isolated Cu adatom on Cu(111); PBEsol (remark: the same calculation in r2SCAN+rVV10 missed its lab check on barriers); Ed (hopping, easiest direction) 0.059 eV
single Co adatom on 4H-SiC(0001), with one H on each top Si atom; rev-vdW-DF2 (remark: the same calculation in r2SCAN+rVV10 missed its lab check on barriers); Ed (hopping, easiest direction) 0.654 eV